| formula | space group | system | method | remark | result |
|---|---|---|---|---|---|
| tetragonal (P42/nmc) ZrO₂ with uncompensated O vacancies on 6.25% of the O sites | - | Zr₃₂O₆₀ supercell, zero stress | r2SCAN+rVV10 | - | density 6.052 g/cm³; effective polar phonon frequency 226 cm-1 |
| wurtzite Al₀.₇₅Sc₀.₂₅N with 16.7% Ga on the cation sublattice | - | (0001) film, biaxial strain ε = -1%, one quasi-random cation arrangement in an Al₂₈Sc₁₂Ga₈N₄₈ cell | r2SCAN+rVV10 | - | density 3.874 g/cm³; effective polar phonon frequency (perpendicular to c) 618 cm-1; effective polar phonon frequency (along c) 531 cm-1 |
| O-deficient, Y-doped monoclinic HfO₂ (P21/c), 6.25% of cation sites holding Y and 1.56% of O sites empty for charge neutrality | - | no applied stress, one SQS realization with cell contents Hf₃₀Y₂O₆₃ | r2SCAN+rVV10 | - | density 9.808 g/cm³; effective polar phonon frequency 342 cm-1 |
| solid Ni(C7H14NS2)2 (C7H14NS2 has SMILES CCCCN(CC)C(=S)[S-]) | - | molecular crystal, space group P21/c, 2 formula units per primitive cell | rev-vdW-DF2 | - | density 1.465 g/cm³; lattice constant along the unique axis 8.340 Å; lowest optical phonon wavenumber at Γ 24 cm-1 |
| wurtzite GaN with Ca on 8.33% of the cation sites and Ti on 8.33% of the cation sites | - | (0001) film at -2% biaxial strain, one quasi-random Ga40Ca4Ti4N48 cell | r2SCAN+rVV10 | - | density 5.731 g/cm³; effective polar phonon frequency (perpendicular to c) 552 cm-1; effective polar phonon frequency (along c) 482 cm-1 |
| solid Hf(C13H21)(C7H7) (C13H21 has SMILES CC(C)(C)c1cc[c-](C(C)(C)C)c1, C7H7 has SMILES C1=CC=C[CH-]C=C1) | - | molecular crystal, SG P21/c, 4 f.u./primitive cell, hypothetical packing modeled on the Zr analog | rev-vdW-DF2 | - | density 1.747 g/cm³; lattice constant along the unique axis 9.881 Å |
| hexagonal palladium silicide (Pd₂Si) | P6̄2m | disorder due to antisite defects, LRO parameter 0.76, ordered = 1, random = 0 | DFT-PBEsol | the lattice partly rebuilt itself on relaxing; a cell changed shape, which a film might not allow; not fully relaxed | density 9.36 g/cm³; volume change from the perfect crystal with as many sites (uncertain by 0.5 points or more) 2.6 % |
| tetragonal ZrO₂:Ge (P42/nmc, Ge at 3.12% of cations) | - | no applied stress, one SQS realization with cell contents Zr₃₁GeO₆₄ | r2SCAN+rVV10 | - | density 6.083 g/cm³; effective polar phonon frequency 226 cm-1 |
| polar o-HfO₂ with 6.25% of the cations replaced by Ti | - | (111) film, biaxial strain ε = -1%, one quasi-random cation arrangement in a Hf₃₀Ti₂O₆₄ cell | r2SCAN+rVV10 | - | density 10.366 g/cm³; effective polar phonon frequency 313 cm-1 |
| trigonal ditantalum nitride (Ta₂N) | P3̄m1 | carbon atoms randomly occupying nitrogen lattice sites, defect-to-lattice-site ratio 12.1:100, corresponding to 36% of the nitrogen positions | DFT-PBEsol | - | density 15.6 g/cm³; volume change from the perfect crystal with as many sites (uncertain by 0.5 points or more) 1.0 % |
| Pca2₁ Hf₀.₅Zr₀.₅O₂ with 6.25% Ga on cation sites, compensated by vacancies on 1.56% of O sites | - | (001) film, biaxial strain ε = -1%, one quasi-random cation arrangement in a Hf₁₅Zr₁₅Ga₂O₆₃ cell | r2SCAN+rVV10 | - | density 8.196 g/cm³; effective polar phonon frequency 300 cm-1 |
| wurtzite ZnO with 33.3% Mg on the cation sublattice | - | (0001) film, biaxial strain ε = -1%, one quasi-random cation arrangement in a Zn₃₂Mg₁₆O₄₈ cell | r2SCAN+rVV10 | - | density 4.843 g/cm³; effective polar phonon frequency (perpendicular to c) 448 cm-1; effective polar phonon frequency (along c) 422 cm-1 |
| polar orthorhombic (Pca21) HfO2 with Al on 12.5% of the cation sites and compensating vacancies on 3.12% of the O sites, with the dopants filling adjacent cation planes in turn, normal to the polar phase's c axis | - | stress-free, Hf28Al4O62 cell | r2SCAN+rVV10 | - | density 9.691 g/cm³; effective polar phonon frequency 298 cm-1 |
| wurtzite GaN co-doped with Mg (6.25% of cation sites) and Mo (2.08% of cation sites) | - | no applied stress, one SQS realization with cell contents Ga₄₄Mg₃MoN₄₈ | r2SCAN+rVV10 | - | density 5.904 g/cm³; effective polar phonon frequency (perpendicular to c) 537 cm-1; effective polar phonon frequency (along c) 505 cm-1 |
| cubic nickel disilicide (NiSi₂) | Fm3̄m | germanium atoms randomly occupying silicon lattice sites, defect-to-lattice-site ratio 12.1:100, corresponding to 18% of the silicon positions | DFT-PBEsol | - | density 5.39 g/cm³; volume change from the perfect crystal with as many sites (uncertain by 0.5 points or more) 3.1 % |
| wurtzite AlN co-doped with Ca (8.33% of cation sites) and Si (8.33% of cation sites) | - | (0001) film, biaxial strain ε = 0%, one quasi-random cation arrangement in an Al₄₀Ca₄Si₄N₄₈ cell | r2SCAN+rVV10 | - | density 3.257 g/cm³; effective polar phonon frequency (perpendicular to c) 636 cm-1; effective polar phonon frequency (along c) 578 cm-1 |